Simulation summary

HSE06 ΔSCF on r²SCAN geometries gives a fluorine-on-oxygen substitution adjacent to a lithium-on-zinc substitution in IGZO [P2/m] (Ga and Zn ordered in rows, charge 0, on the O site with 1 Zn at 1.98 Å and 3 In at 2.15 to 2.17 Å, atom: Li with 4 O at 1.94 to 2.18 Å and 1 F at 2.10 Å, part of the defect) (remark: such values missed their lab check, which had only other elements) a ΔE_B(Li 1s) relative to Li_Zn (q = -1) of 0.60 eV.
transition-state theory on r²SCAN+rVV10 gives H2O adsorbed on a full inhibitor layer of (dimethylamino)trimethylsilane (bound by SiMe3(NMe2) + H* → SiC3H9* + C2H7N; 2.5 per nm²) on amorphous HfO2 with 6.7 OH per 100 Å² of surface (1.19 nm² periodic slab model) (remark: this method missed its lab check on layers' densities and losses; one patch of a glass that a learned potential made) an Arrhenius desorption activation energy of the intact molecule at 250 °C of 0.91 eV, a log10 of the prefactor of molecular desorption in s⁻¹ at 250 °C of 16.5, a log10 of the rate constant for non-dissociative desorption in s⁻¹ at 150 °C of 5.7, a log10 of the rate constant for non-dissociative desorption in s⁻¹ at 250 °C of 7.8, a log10 of the rate constant for non-dissociative desorption in s⁻¹ at 350 °C of 9.2 and a log10 of the rate constant for non-dissociative desorption in s⁻¹ at 450 °C of 10.2.
transition-state theory on r²SCAN+rVV10 predicts that the reaction MoOCl4 → MoOCl3* + Cl* at a full inhibitor layer of butanethiol (bound by BuSH → C4H9S* + ½ H2; 5.9 per nm²), less one molecule per cell, on bare molybdenum(110) (1.54 nm² periodic slab, gas held at 10 Pa) (remark: not checked against measurements; an unconfirmed saddle; the inhibitors move aside, over an unknown barrier; the product can fall back, so it assumes a further step that takes 1 s; with estimated vibrations) has a log10(net TOF / s⁻¹) at 250 °C, without competing reactions of -0.8, a log10(net TOF / s⁻¹) at 400 °C, without competing reactions of -0.6 and a log10(net TOF / s⁻¹) at 550 °C, without competing reactions of -0.5.
RPBE//rev-vdW-DF2 gives the reaction Al(Me-amd)(C2H5)2* → Al(Me-amd)(C2H5)* + C2H5* on Al-terminated θ-CuAl2(001) (Me-amd: N,N'-dimethylacetamidinate) (remark: the saddle has no imaginary mode on a rigid slab) a transition-state energy relative to the adsorbed reactant of 0.71 eV and an apparent activation energy relative to the gas-phase reactant of 0.79 eV.
RPBE predicts that a nitrogen-on-silicon substitution in FeSi-type cobalt monosilicide (remark: not checked against measurements) has a lowest principal elastic dipole moment (positive sign: defect expands the lattice) of 1.0 eV, an intermediate eigenvalue of the elastic dipole tensor (positive for lattice expansion) of 1.0 eV and a largest eigenvalue of the defect force-dipole tensor (positive when the defect expands the lattice) of 1.9 eV.
r²SCAN+rVV10 gives the reaction C2H3O2* + NH3 → AcOH + NH2* at a full inhibitor layer of acetic acid (bound by AcOH + OH* → C2H3O2* + H2O; 0.7 per nm²) on methylated amorphous SiO2 (a model of SiOCH), with 2.8 Si-CH3 and 1.4 OH per nm² (1.45 nm² cell) (remark: one patch of a glass that a learned potential made; the slab may have a lower form) a net Bader charge of the reacting Si atom at the TS of 3.32 e, a net Bader charge of the reacting N atom at the TS of -1.44 e and a net Bader charge of the reacting H atom at the TS of 0.58 e.
a collision-limit estimate on ωB97M(2)//PBE0-D3(BJ) gives the gas-phase reaction Si2H6 → SiH3 + SiH3 (remark: not checked against measurements) a log₁₀ of the upper-bound high-pressure-limit rate coefficient in s⁻¹ at 200 °C of -17.4, a log₁₀ of the upper-bound high-pressure-limit rate coefficient in s⁻¹ at 300 °C of -11.3 and a log₁₀ of the upper-bound high-pressure-limit rate coefficient in s⁻¹ at 400 °C of -7.0.
r²SCAN predicts that interstitial H in a stack of amorphous SiO2 between TiN(001) electrodes with 1.7 more O per nm² (8.0 Å from the electrode's outer plane at interface 1, in the amorphous SiO2, 8.6×10¹³ per cm²) (remark: one site in one model) has a defect charge state in electronic equilibrium with the electrode of -1 e, a Bader electrons gained by the electrode from the defect of -0.48, a Q_Bader(H) of -0.71 e and a shortest bond length of the H atom, to Si of 1.47 Å.
optB88-vdW//r²SCAN+rVV10 gives the reaction [C2H5O]* + HfCl4 → Cl* + [C2H5O]HfCl3 at a full inhibitor layer of ethanol (bound by EtOH → C2H5O* + ½ H2; 6.7 per nm²) on bare W(110) (1.48 nm² cell) (remark: not checked against measurements; the separated products may be too high) a ΔE_r for non-interacting reactants going to non-interacting products of -0.49 eV.
r²SCAN on HSE06 geometries predicts that nitrogen in an interstitial position in cubic diamond (carbon) (charge 0, spin 1/2, about C2v symmetry, nucleus: C with 4 C at 1.42 to 1.58 Å, 1.42 Å from the atom with the most spin, mean of 2 alike) has a Voronoi spin population of the atom of -0.008 electrons.
r²SCAN+rVV10 with spin–orbit coupling gives single Au adatom on a freestanding 1T-PtSe2 monolayer (remark: depends on the cell's size; such values missed their lab check) a (−1/0) thermodynamic transition level above the valence band edge of 1.11 eV, a (−1/0) thermodynamic transition level below the conduction band edge of 0.28 eV and a (0/-1) charge transition level relative to the vacuum level of -4.64 eV.
r²SCAN+rVV10 predicts that a free-standing (011) film of 8 cation layers cut from antipolar orthorhombic (Pbca) ZrO2 (indexed on a 10.1 × 5.3 × 5.1 Å cell, with 3 H2O taken up on each face per 74 Å² cell) (remark: not checked against measurements; sensitive to the arrangement of H) has an absolute difference in E_vac between the top and bottom surfaces of 0.03 eV and an ionisation energy minus that of the adsorbate-free film (taken from the bulk valence band edge, mean of both sides) of -0.14 eV.